First-principles data

PET-OMat-S+D3(BJ) (machine-learned potential) predicts that InGa7Te3Se5 (space group P3m1) has a K<sub>0</sub> of 28 GPa.

mBEEF predicts that ZrVSi<sub>2</sub>O<sub>7</sub> (space group C2) (spins alternating (010) planes) has a largest single-site spin moment (m<sub>max</sub>) of 2.669 Bohr magnetons.

PET-OMat-S (machine-learned potential) predicts that H<sub>4</sub>NiNBr<sub>3</sub> (space group P6<sub>3</sub>) has a ΔE<sub>f</sub> of -0.6 eV per atom.

DFT (r2SCAN) gives Rb<sub>2</sub>TeO<sub>2</sub>F<sub>4</sub> (space group I4/m) (remark: doubtful) a hole eff. mass (directional harmonic avg.) of 6.053 mₑ.

BEEF-vdW gives Mo3Mn2 (space group P4/mmm) a magnetic moment of 0.4 μB per atom.

vdW-DF-cx gives TiCo5 (space group F-43m) (remark: doubtful) a near-Fermi-level density of states (DOS, window half-width ≈ 0.2 eV) of 1.299 states/eV per atom, a degree of spin polarisation around E<sub>F</sub> of -67.79 % and a largest single-site spin moment (m<sub>max</sub>) of 1.609 Bohr magnetons.

DFT (PBEsol) predicts that BiTe (space group F-43m) has a calculated band gap E<sub>g</sub> of 0.0 eV.

hybrid DFT (HSE06) gives Ca<sub>3</sub>YNP<sub>2</sub> (space group Immm) a calculated lowest direct bandgap of 1.690 eV.

r2SCAN+rVV10 predicts that SnBrI (space group Pnma) (+0.5% biaxial strain in the (001) plane) has a distance from iodine to the furthest atom in its first coordination sphere of 3.072 Å and an out-of-plane strain ε<sub>⊥</sub> for the (001) orientation of -0.467 %.

r2SCAN+D3(BJ) gives C2H8N4O3 (space group P21/c) (at 1.5 GPa) an a of 8.745 Å, a length of lattice vector b of 4.851 Å, a cell parameter along the c axis of 12.51 Å, a ρ of 1.704 g/cm^3, an average nearest-neighbor distance ⟨d<sub>NN</sub>⟩ of 1.074 Å and a shortest H–neighbor distance in the first coordination shell of 0.980 Å.

hybrid DFT (HSE06) predicts that Cs3RbK2As2 (space group P3m1) has a ρ of 3.351 g/cm^3, an average nearest-neighbor distance ⟨d<sub>NN</sub>⟩ of 3.610 Å, an a of 5.961 Å, a cell parameter along the c axis of 11.47 Å and an average of the 11 shortest interatomic distances from the As site of 3.780 Å.

DFT (r2SCAN) gives TaPtNi<sub>2</sub> (space group P4/mmm) a ΔE<sub>f</sub> of -0.4 eV per atom.

hybrid DFT (HSE06) predicts that V<sub>7</sub>Ni (space group Im-3m) has a calculated band gap E<sub>g</sub> of 0.0 eV.

PBEsol+DMFT gives CrMnAs<sub>2</sub> (space group Pmn2<sub>1</sub>) (+1% biaxial strain in the (100) plane, other dimensions held) a calculated band gap E<sub>g</sub> of 0.0 eV.

DFT (PBEsol) predicts that Mn3SnGe2 (space group P6/mmm) has a ΔE<sub>f</sub> of -0.1 eV per atom.

TM gives Ti<sub>2</sub>Ir<sub>2</sub>Zn (space group P4/mbm) (remark: doubtful: it includes the strain energy of another functional's geometry) a ΔE<sub>f</sub> of -0.5 eV per atom.